Computed values

## NH2NH on Ir(211) in the presence of preadsorbed acac (1.6 ligands/nm²), 1.82 nm² cell, acac: acetylacetonate
rev-vdW-DF2 results
remark: the layer rearranges into a higher form than its reference, and a lower one may exist; the layer has a lower arrangement that the search missed; the search may have missed a lower arrangement of the layer
shortest N–Ir bond length between adsorbate and surface: 1.99 Å
longest nitrogen-hydrogen bond length in the adsorbate: 1.05 Å
N-N bond length of the adsorbed species: 1.45 Å